{"compound": "IrCo3", "space_group": "Pm-3m", "method": "DFT-PBE", "net magnetic moment [μB per atom]": 1.31}
{"compound": "Mg2AsCl", "space_group": "R3m", "method": "PW91", "volume [Å³ per atom]": 27.3}